Calculations on ordered Cd<sub>0.4</sub>Zn<sub>0.6</sub>S<sub>0.6</sub>Te<sub>0.4</sub> (R3m) with Stillinger-Weber (force field) yield a lowest zone-center optical phonon frequency (negative if imaginary) of 39.28 cm-1. Calculations on Cu1 Hf2 W1 (P4/mmm) with HSE06 (remark: doubtful: it includes the strain energy of another functional's geometry) yield a ΔH<sub>f</sub> of 0.02 eV per atom. Calculations on ordered ScAl<sub>0.5</sub>In<sub>0.5</sub> (Fm-3m) with HISS yield a D(E) averaged from about 0.2 eV below to about 0.2 eV above E<sub>F</sub> of 0.395 states/eV per atom, an average Fermi velocity of 4.612 10⁵ m/s, a polycrystalline shear modulus in the Voigt-Reuss-Hill approximation of 34.22 GPa, a Hill Young's modulus E<sub>H</sub> of 89.64 GPa, a second-order elastic constant C<sub>11</sub> of 88.72 GPa and a second-order elastic constant C<sub>12</sub> of 73.29 GPa. Calculations on C7 Mo2 Si2 Ti3 (R3m) with SevenNet-0 (machine-learned potential) yield a polycrystalline shear modulus in the Voigt-Reuss-Hill approximation of 30.70 GPa, a Hill Young's modulus E<sub>H</sub> of 87.36 GPa, a second-order elastic constant C<sub>11</sub> of 237.4 GPa, a second-order elastic constant C<sub>12</sub> of 143.6 GPa, a second-order elastic constant C<sub>13</sub> of 166.2 GPa and a second-order elastic constant C<sub>33</sub> of 291.0 GPa. With PET-OMAD-S (machine-learned potential), we obtain for Be1 Mg1 Se2 (Cm) a mean atomic volume of 21.1 Å3/atom. With r2SCAN+rVV10, we obtain for NiGa2S4 (C2/m) a largest on-site spin moment of 1.413 μB. Calculations on Ni1 V1 (Pm-3m) (cell parameters taken from MoV) with r2SCAN+rVV10 yield a net magnetization of 1.39 μ_B/atom. Calculations on ordered Ge<sub>0.125</sub>Si<sub>0.875</sub> (Cmm2) with PBEsol on HSE06 bands+SOC yield a spherically averaged electron mobility μ<sub>n</sub> (300 K) of 4671 cm²/(V s) and a direction-averaged hole drift mobility at 300 K of 1141 cm²/(V s). Calculations on Al2 Mg2 S3 Te2 (P-3m1) with rVV10 yield a lowest zone-center optical phonon frequency (negative if imaginary) of 31.48 cm-1. With r2SCAN, we obtain for Co1 P2 Ru1 Sc1 (I-4m2) a mean atomic volume of 13.6 Å3/atom. Calculations on Au1 Co1 Cu1 (P3m1) with r2SCAN yield a net magnetization of 0.64 μ_B/atom. Calculations on Ag1 Cu1 Mg4 (I422) with r2SCAN+SOC yield a ΔH<sub>f</sub> of -0.10 eV per atom. Calculations on S6 Sn3 Te2 Ti1 (P3m1) with rVV10 yield a mean atomic volume of 24.9 Å3/atom. With rMS-RPBEl, we obtain for Fr2 S2 Se1 (Cmc2<sub>1</sub>) a direction-averaged hole mass m<sub>h</sub> (harmonic mean) of 5.181 m0 and an E<sub>mix</sub> (ref. Fr<sub>2</sub>Se<sub>3</sub> and Fr<sub>2</sub>S<sub>3</sub>, both Cmc21) of 4.699 meV atom⁻¹. Calculations on MgGeP2 (I-42d) (-2% biaxial strain in the (100) plane) with r2SCAN yield a strain energy of 5.993 meV atom⁻¹ and a mean in-plane stress σ<sub>∥</sub> (positive = tensile) of -2.222 GPa. Calculations on Ga2 N3 Sc1 Zr6 (C2/m) with MACE-MPA-0 (machine-learned potential) (remark: without LO-TO splitting) yield a top zone-centre optical mode of 472 cm-1. With r2SCAN, we obtain for GaAlSTe2 (Cc) a direction-averaged hole mass m<sub>h</sub> (harmonic mean) of 0.511 m0 and a maximum phonon frequency at Γ (simulation cell) of 463.7 cm-1. Calculations on Ta2NbPd6Al3 (Cmmm) with HSE06 yield a D(E) averaged from about 0.4 eV below to about 0.4 eV above E<sub>F</sub> of 0.475 states/eV per atom, a maximum phonon frequency at Γ (simulation cell) of 329.2 cm-1 and an E<sub>mix</sub> (ref. NbPd<sub>2</sub>Al and TaPd<sub>2</sub>Al, both P4/mmm) of -2.349 meV atom⁻¹. With mBEEF, we obtain for Ag1 N1 Pt1 Sr2 (P4/mmm) a ΔH<sub>f</sub> of -0.57 eV per atom. With r2SCAN, we obtain for Be1 S4 Te1 Zn4 (R3m) an electron band mass of 0.20 m0. With SevenNet-0 (machine-learned potential), we obtain for Ta2CO (P4/mmm) a mean atomic volume of 11.4 Å3/atom. With PBEsol, we obtain for Ge2 Ni2 Pd1 Ru1 (P4mm) a bulk elastic modulus of 209 GPa. With GFN1-xTB (tight binding), we obtain for ordered Sn<sub>0.5</sub>Ge<sub>2.5</sub>C (R3m) a D(E) averaged from about 0.2 eV below to about 0.2 eV above E<sub>F</sub> of 0.120 states/eV per atom, a polycrystalline shear modulus in the Voigt-Reuss-Hill approximation of 28.88 GPa, a Hill Young's modulus E<sub>H</sub> of 75.26 GPa, a second-order elastic constant C<sub>11</sub> of 101.2 GPa, a second-order elastic constant C<sub>12</sub> of 46.66 GPa and a second-order elastic constant C<sub>13</sub> of 34.97 GPa. Calculations on Al2 As6 Ga5 P1 (R3m) with PET-OMAD-S+D3(BJ) (machine-learned potential) yield a polycrystalline shear modulus in the Voigt-Reuss-Hill approximation of 37.83 GPa, a Hill Young's modulus E<sub>H</sub> of 96.70 GPa, a second-order elastic constant C<sub>11</sub> of 132.1 GPa, a second-order elastic constant C<sub>12</sub> of 47.20 GPa, a second-order elastic constant C<sub>13</sub> of 38.46 GPa and a second-order elastic constant C<sub>33</sub> of 140.8 GPa. With N12, we obtain for Au1 La2 Si1 (Amm2) a mean atomic volume of 25.9 Å3/atom. With OFR2, we obtain for CsCl-type cobalt monosilicide (Pm-3m) ([001], [110] shear strain component = +6.75%) a D(E) averaged from about 0.2 eV below to about 0.2 eV above E<sub>F</sub> of 0.796 states/eV per atom, an average Fermi velocity of 2.320 10⁵ m/s, a spin polarization near the Fermi level of -67.84 %, a largest on-site spin moment of 0.688 μB, a strain energy of 13.96 meV atom⁻¹ and a tangential stress of 6.413 GPa. Calculations on Al2 Co1 Cu1 Ni1 (P3m1) with HSE06 yield a second-order elastic constant C<sub>33</sub> of 280.8 GPa, a second-order elastic constant C<sub>44</sub> of 40.30 GPa, a ν<sub>VRH</sub> of 0.331, a polycrystalline P-wave velocity of 6.000 km s⁻¹, a polycrystalline transverse sound velocity of 3.018 km s⁻¹ and a Debye temperature (elastic) of 428.8 K. Calculations on MgMoPt6 (P4/mmm) with PET-OMAD-S (machine-learned potential) yield a second-order elastic constant C<sub>44</sub> of 115.7 GPa, a ν<sub>VRH</sub> of 0.314, a polycrystalline P-wave velocity of 4.481 km s⁻¹, a polycrystalline transverse sound velocity of 2.333 km s⁻¹ and a Debye temperature (elastic) of 315.5 K. With r2SCAN50, we obtain for ordered Hg<sub>0.5</sub>Zn<sub>0.5</sub>S (I-42d) a calculated bandgap energy of 4.18 eV. With r2SCAN+rVV10, we obtain for Hf2 Mo2 V1 (R-3m) a D(E) averaged from about 0.2 eV below to about 0.2 eV above E<sub>F</sub> of 1.028 states/eV per atom. With vdW-DF-cx, we obtain for P1 Sc2 Se1 (R-3m) a calculated bandgap energy of 0.00 eV. With r2SCAN+rVV10, we obtain for Br2 Cl2 In2 Pb1 (C2/m) (remark: without LO-TO splitting) a top zone-centre optical mode of 187 cm-1.